revTPSS predicts that KLaZr₂O₆ (space group I4̄2m) has a hole mass (harmonic mean over directions) of 1.314 m_e.
DFT-PBE gives TiSiO₄ (space group Pmc2₁) (remark: doubtful) a hole mass (harmonic mean over directions) of 1.661 m_e.
DFT (r2SCAN) predicts that LaScAl₂O₆ (space group R32) has a hole mass (harmonic mean over directions) of 1.030 m_e.
DFT-PBEsol gives 2H-YCuO₂ (space group P6₃/mmc) (at 12 GPa) (remark: doubtful) a hole mass (harmonic mean over directions) of 6.218 m_e.
PBEsol+D3(BJ) gives Rb₂LiBiCl₆ (space group P4/mmm) a hole mass (harmonic mean over directions) of 1.921 m_e.
DFT (LDA) gives CdSn₂ZnO₄ (space group Imm2) (remark: doubtful) a hole mass (harmonic mean over directions) of 1.278 m_e.
DFT-PBEsol gives TaNbO₅ (space group P2/m) (-1.5% biaxial strain in the (001) plane) a hole mass (harmonic mean over directions) of 1.993 m_e, an energy relative to the unstrained cell of 5.096 meV/atom and a mean in-plane stress, positive in tension of -3.441 GPa.
r2SCAN+rVV10 gives ordered Mo₀.₇₅W₀.₂₅Se₂ (space group Pmm2) (+1.5% biaxial strain in the (010) plane, other dimensions held) a hole mass (harmonic mean over directions) of 0.789 m_e.
GLLB-SC predicts that MgGeO3 (space group C2/m) (remark: doubtful) has a hole mass (harmonic mean over directions) of 3.573 m_e.
DFT-PBEsol predicts that Ag2VNbO6 (space group Fm-3m) (on the lattice of Na2VNbO6) has a hole mass (harmonic mean over directions) of 1.546 m_e.
DFT-PBEsol gives ordered Hf₀.₇₅Zr₀.₂₅O₂ (space group Amm2) (remark: doubtful) a hole mass (harmonic mean over directions) of 1.273 m_e.
DFT-PBEsol gives LaSiGeTaO₈ (space group I4̄m2) (+0.75% biaxial strain in the (100) plane) (remark: doubtful) a hole mass (harmonic mean over directions) of 0.935 m_e.